LAK on r2SCAN geometries predicts that a Ga atom (bonded to 4 O; 3.00 Å from the defect) at interstitial H (charge +1; as a hydroxyl; nearest metals In at 2.6 Å, In at 2.7 Å, In at 2.8 Å, Ga at 2.8 Å and Zn at 2.9 Å) in amorphous InGaZnO4 (cooled at 270 K/ps) (remark: such values missed their lab check; a learned potential made the glass; includes a lasting rearrangement of the glass) has a ⁷¹Ga quadrupole coupling constant (C_Q) of 20.3 MHz.